Simulation summary

optB88-vdW predicts that KAuBr₂ (space group No. 164) (remark: without LO-TO splitting) has a top optical phonon of 148 cm-1.
PBE+D3(BJ) predicts that HfPtS₂Se₂ (space group No. 6) ([010] axis strained uniaxially by -1%) has a longest distance from Hf to its first shell of neighbours of 2.714 Å.
PET-OMAD-S (machine-learned potential) predicts that Ti₃Mo₄ (space group No. 12) (remark: without LO-TO splitting) has a top optical phonon of 274 cm-1.
PBEsol predicts that Al₂NbSbO₈ (space group No. 8) (remark: doubtful) has a hole mass (harmonic mean over directions) of 3.471 m_e.
LDA gives B12PbSn (space group P4/mmm) (remark: doubtful) a mean electron mass of 0.26 m_e.
PET-MAD-S 1.6 (machine-learned potential) gives PO₂ (space group No. 225) (remark: doubtful: the cell is unstable against strain in DFT) an elastic constant C11 of 603.2 GPa, an elastic constant C12 of -1.59 GPa and an elastic constant C44 of -15.90 GPa.
PET-OMat-S (machine-learned potential) gives Pd₄GeSi₃ (space group No. 6) a shear modulus (Hill average) of 48.38 GPa, a Young's modulus (Hill average) of 129.8 GPa, a Poisson's ratio (Hill average) of 0.342, a longitudinal speed of sound in a polycrystal of 5.072 km/s, a transverse speed of sound in a polycrystal of 2.487 km/s and an elastic Debye temperature of 333.8 K.
rVV10 predicts that alpha-BeCl2 (space group Ibam) (+3.6% biaxial strain in the (001) plane, other dimensions held) has a hole mass (harmonic mean over directions) of 3.165 m_e, an energy relative to the unstrained cell of 3.359 meV/atom and a mean in-plane stress, positive in tension of 0.749 GPa.
PBE predicts that HfNbCN (space group No. 160) ([0001] axis strained uniaxially by -1%) has a density of states within about 0.2 eV of the Fermi level of 0.339 states/eV per atom, a mean Fermi velocity of 6.566 10⁵ m/s, an energy relative to the unstrained cell of 1.335 meV/atom and a uniaxial stress, positive in tension of -3.608 GPa.
r2SCAN gives Pb₂SbTaO₆ (space group No. 123) a density of states within about 0.2 eV of the Fermi level of 0.183 states/eV per atom.
PBEsol gives CaMgTe2 (space group P3m1) a calculated smallest direct gap of 2.292 eV.
PET-OMat-S (machine-learned potential) predicts that IrCuAl (space group F-43m) has a lowest optical phonon at the zone centre (negative if imaginary) of 177.1 cm⁻¹.